At the r2SCAN, for the best-conducting or the mean polarisation level, SrBe2Ge2 in P4/nmm shows an Epl of the lowest plasmon mode (best-conducting or average polarization) of 14.68 eV.

At the r2SCAN+rVV10, for the best-conducting or the mean polarisation level, CaBeAs2 in P4/nmm (remark: above a zero of ε1 at 2.19 eV that is too damped to count) shows an Epl of the lowest plasmon mode (best-conducting or average polarization) of 16.50 eV.

According to r2SCAN, for the best-conducting or the mean polarisation, Mo3SiP2 in P-62m (wavelength: 633, thickness: 10) has an Epl of the lowest plasmon mode (best-conducting or average polarization) of 22.73 eV.

At the PBEsol, for the best-conducting or the mean polarisation level, TlInTe in P-3m1 (wavelength: 633, thickness: 10) shows an Epl of the lowest plasmon mode (best-conducting or average polarization) of 5.45 eV and a photon energy at which the interband ε2 reaches 1 for the best-conducting or the mean polarization of 0.40 eV.

According to r2SCAN, for the best-conducting or the mean polarisation, NaSrBiI2 in I4/mmm has an Epl of the lowest plasmon mode (best-conducting or average polarization) of 2.16 eV.

At the r2SCAN, for the best-conducting or the mean polarisation level, ordered Ba0.5Sr0.5 in Pm-3m (wavelength: 633, thickness: 10) (remark: above a zero of ε1 at 3.79 eV that is too damped to count) shows an Epl of the lowest plasmon mode (best-conducting or average polarization) of 5.71 eV.

According to r2SCAN, for the best-conducting or the mean polarisation, Li13Sn5 in P-3m1 (remark: above a zero of ε1 at 1.66 eV that is too damped to count) has an Epl of the lowest plasmon mode (best-conducting or average polarization) of 12.31 eV.

According to r2SCAN, for the best-conducting or the mean polarisation, KPd2Sb2 in I4/mmm (remark: above a zero of ε1 at 3.00 eV that is too damped to count) has an Epl of the lowest plasmon mode (best-conducting or average polarization) of 13.11 eV.

According to r2SCAN, for the best-conducting or the mean polarisation, RuPtBe2 in Fm-3m (remark: above a zero of ε1 at 2.60 eV that is too damped to count) has an Epl of the lowest plasmon mode (best-conducting or average polarization) of 23.79 eV.

At the r2SCAN, for the best-conducting or the mean polarisation level, SrBiI in P4/nmm shows an Epl of the lowest plasmon mode (best-conducting or average polarization) of 2.54 eV.

At the r2SCAN, for the best-conducting or the mean polarisation level, Y3Cu2Si4 in P-62m (remark: above a zero of ε1 at 0.99 eV that is too damped to count) shows an Epl of the lowest plasmon mode (best-conducting or average polarization) of 15.53 eV.

According to r2SCAN, for the best-conducting or the mean polarisation, MoPt in Pmma has an Epl of the lowest plasmon mode (best-conducting or average polarization) of 12.81 eV.